crystal  space group  system  experiment  method  result
orthorhombic CoNiB  Ima2  -  -  PBEsol  density of states within about 0.2 eV of the Fermi level 1.001 states/eV per atom; spin polarisation near the Fermi level -26.19 %; largest spin moment on one atom 0.274 μB
rhombohedral ordered YSc₀.₅In₀.₅N₂  R3m  -  -  MACE-MPA-0 (machine-learned potential)  energy of formation -1.25 eV/atom
monoclinic ordered Mg₀.₅Zn₀.₅O  Cm  Cm configuration, 56% heteroatomic pairs  Mg0.5Zn0.5O (alloy): band gap = 4.5 eV (film)  LDA (VWN)  theoretical band gap 1.93 eV
monoclinic ZrNb₅  P2/m  +1.5% strain applied along the [010] axis  -  MACE-MPA-0 (machine-learned potential)  energy relative to the unstrained cell 0.565 meV/atom; uniaxial stress, positive in tension 0.601 GPa
cubic Fe₃AlB  Pm3̄m  -  -  PET-OMat-S (machine-learned potential)  volume 11.0 Å³/atom
orthorhombic Sn₂AsF  Pmn2₁  external pressure of 1 GPa  -  rev-vdW-DF2  volume 24.5 Å³/atom
rhombohedral BaTiO3  R3m  +4.5% biaxial strain in the (0001) plane  unstrained BaTiO3 (tetragonal, P4mm): smallest direct gap = 3.05 eV (single crystal, 298 K, from k^2 extrapolation, optical absorption edge)  PBEsol  theoretical smallest direct gap 3.060 eV
cubic BaMnWSnO₆  F4̄3m  -  -  PBEsol  lattice constant a 8.056 Å; density 7.507 g/cm³; mean distance to the nearest neighbour 2.134 Å